When a rearranged configuration of clean monoclinic HfO2(001) after HF adsorption at 2.8 molecules/nm² (1.05 nm² surface cell) is calculated with r2SCAN+rVV10 (remark: a rebuilt layer, which a real surface needn't reach), the highest occupied level of the slab's upper half (relative to vacuum) is -7.43 eV and the lowest unoccupied level of the slab's upper half (relative to vacuum) is -2.55 eV.
We ran r2SCAN+rVV10 on initially bare β-Si3N4(10-10), after replacing 2 N by 3 O at 3.0 places per nm² (1.32 nm² cell) (remark: a rebuilt layer, which a real surface needn't reach; this coverage is unstable against its neighbours, or a lower structure was missed) and found that its highest occupied level of the slab's upper half (relative to vacuum) is -6.99 eV and its lowest unoccupied level of the slab's upper half (relative to vacuum) is -3.08 eV.